DFT results

tetragonal PrRu4B4 (I41/acd) / DFT (r2SCAN) / elastic shear modulus 115 GPa / modulus of elasticity 299 GPa / Poisson's ratio ν 0.30 / density 9.12 g cm⁻³ / bulk modulus 249 GPa / universal anisotropy index A^U 0.11
β-MgMoO$_{4}$ / DFT (r2SCAN) / elastic shear modulus 34.3 GPa / modulus of elasticity 91.6 GPa / Poisson's ratio ν 0.34 / density 3.81 g cm⁻³ / bulk modulus 91.1 GPa / universal anisotropy index A^U 1.9
Na$_{5}$GeAs$_{3}$ (P2$_{1}$/c) / DFT (r2SCAN) / elastic shear modulus 16.1 GPa / modulus of elasticity 40.9 GPa / Poisson's ratio ν 0.27 / density 3.27 g cm⁻³ / bulk modulus 29.0 GPa / universal anisotropy index A^U 0.28
La$_{3}$Ni$_{2}$Si$_{2}$N$_{3}$ (I4/mmm) / DFT (r2SCAN) / elastic shear modulus 72.3 GPa / modulus of elasticity 186 GPa / Poisson's ratio ν 0.29 / density 6.59 g cm⁻³ / bulk modulus 143 GPa / universal anisotropy index A^U 0.10
Na$_{2}$ZnSiO$_{4}$ (Pna2$_{1}$) / DFT (r2SCAN) / elastic shear modulus 33.0 GPa / modulus of elasticity 87.3 GPa / Poisson's ratio ν 0.32 / density 3.37 g cm⁻³ / bulk modulus 76.0 GPa / universal anisotropy index A^U 1.5; vs experimental value: Na2ZnSiO4 (Pc): density = 3.4 g/cm³ (single crystal)
La$_{2}$CoPt (Amm2) / DFT (r2SCAN) / elastic shear modulus 19.2 GPa / modulus of elasticity 52.3 GPa / Poisson's ratio ν 0.36 / density 9.13 g cm⁻³ / bulk modulus 62.4 GPa / universal anisotropy index A^U 0.81
HfRh$_{4}$Zn$_{2}$Ga (P4/mmm) / DFT (r2SCAN) / elastic shear modulus 89.2 GPa / modulus of elasticity 234 GPa / Poisson's ratio ν 0.31 / density 11.6 g cm⁻³ / bulk modulus 203 GPa / universal anisotropy index A^U 0.17
NdMgSn (I4/mmm) / DFT (r2SCAN) / elastic shear modulus 40.0 GPa / modulus of elasticity 97.5 GPa / Poisson's ratio ν 0.22 / density 5.81 g cm⁻³ / bulk modulus 57.5 GPa / universal anisotropy index A^U 0.67
Sc$_{3}$PtC$_{4}$ (Immm) / DFT (r2SCAN) / elastic shear modulus 126 GPa / modulus of elasticity 311 GPa / Poisson's ratio ν 0.23 / density 6.67 g cm⁻³ / bulk modulus 190 GPa / universal anisotropy index A^U 0.12
Te2SO7 (Pmn21) / r²SCAN+rVV10 / elastic shear modulus 24.7 GPa / modulus of elasticity 62.6 GPa / Poisson's ratio ν 0.27 / density 4.85 g cm⁻³ / bulk modulus 37.9 GPa / universal anisotropy index A^U 0.86; vs experimental value: density = 4.61 g/cm³ (calculated from X-ray cell)
Y2CoIn (P4/mmm) / DFT (r2SCAN) / elastic shear modulus 42.2 GPa / modulus of elasticity 105 GPa / Poisson's ratio ν 0.24 / density 6.29 g cm⁻³ / bulk modulus 68.0 GPa / universal anisotropy index A^U 0.41
Co$_{2}$(OH)$_{3}$Cl (C2/m) / r²SCAN+U / elastic shear modulus 25.4 GPa / modulus of elasticity 66.8 GPa / Poisson's ratio ν 0.31 / density 3.46 g cm⁻³ / bulk modulus 59.7 GPa / universal anisotropy index A^U 0.84
Ba2Re6S11 (R-3c) / DFT (r2SCAN) / elastic shear modulus 33.5 GPa / modulus of elasticity 85.3 GPa / Poisson's ratio ν 0.27 / density 7.31 g cm⁻³ / bulk modulus 59.5 GPa / universal anisotropy index A^U 0.43
TiPdCuAl (F-43m) / DFT (r2SCAN) / elastic shear modulus 50.1 GPa / modulus of elasticity 136 GPa / Poisson's ratio ν 0.36 / density 7.14 g cm⁻³ / bulk modulus 162 GPa / universal anisotropy index A^U 4.1
GeSbTe (Pnna) / r²SCAN+rVV10 / elastic shear modulus 12.5 GPa / modulus of elasticity 32.0 GPa / Poisson's ratio ν 0.28 / density 5.50 g cm⁻³ / bulk modulus 21.4 GPa / universal anisotropy index A^U 2.0
Y$_{4}$Ir$_{2}$In$_{5}$ (P2/m) / DFT (r2SCAN) / elastic shear modulus 33.0 GPa / modulus of elasticity 85.6 GPa / Poisson's ratio ν 0.30 / density 8.16 g cm⁻³ / bulk modulus 69.6 GPa / universal anisotropy index A^U 0.55
TlIO4 (I41/a) / DFT (r2SCAN) / elastic shear modulus 8.4 GPa / modulus of elasticity 22.9 GPa / Poisson's ratio ν 0.36 / density 5.93 g cm⁻³ / bulk modulus 26.5 GPa / universal anisotropy index A^U 2.1
Mg$_{3}$Rh$_{3}$As (R$\bar{3}$m) / DFT (r2SCAN) / elastic shear modulus 57.2 GPa / modulus of elasticity 149 GPa / Poisson's ratio ν 0.30 / density 6.76 g cm⁻³ / bulk modulus 122 GPa / universal anisotropy index A^U 0.10
ZrPdAl (P$\bar{6}$2c) / DFT (r2SCAN) / elastic shear modulus 61.6 GPa / modulus of elasticity 162 GPa / Poisson's ratio ν 0.31 / density 7.03 g cm⁻³ / bulk modulus 145 GPa / universal anisotropy index A^U 0.74
MgTi$_{2}$Pd$_{9}$ (P4/mmm) / DFT (r2SCAN) / elastic shear modulus 68.6 GPa / modulus of elasticity 182 GPa / Poisson's ratio ν 0.32 / density 10 g cm⁻³ / bulk modulus 172 GPa / universal anisotropy index A^U 1.2
Ca$_{4}$Fe$_{9}$O$_{17}$ (P1) / r²SCAN+U / elastic shear modulus 57.7 GPa / modulus of elasticity 153 GPa / Poisson's ratio ν 0.32 / density 4.36 g cm⁻³ / bulk modulus 145 GPa / universal anisotropy index A^U 0.14
ilmenite-type NaNbO$_{3}$ (R$\bar{3}$) / DFT (r2SCAN) / elastic shear modulus 43.5 GPa / modulus of elasticity 112 GPa / Poisson's ratio ν 0.29 / density 4.25 g cm⁻³ / bulk modulus 77.6 GPa / universal anisotropy index A^U 1.2; vs experimental value: NaNbO3 (Pbcm): bulk modulus = 157.5 GPa (298 K); NaNbO3 (natroniobite): density = 4.4 g/cm³ (natural mineral, specific gravity)
CuCoP2O7 (P1) / r²SCAN+U / elastic shear modulus 36.7 GPa / modulus of elasticity 97.8 GPa / Poisson's ratio ν 0.33 / density 4.08 g cm⁻³ / bulk modulus 63.7 GPa / universal anisotropy index A^U 6.9
Ba4SrB3N6 (Im-3m) / DFT (r2SCAN) / elastic shear modulus 28.5 GPa / modulus of elasticity 75.8 GPa / Poisson's ratio ν 0.33 / density 4.88 g cm⁻³ / bulk modulus 74.7 GPa / universal anisotropy index A^U 0.02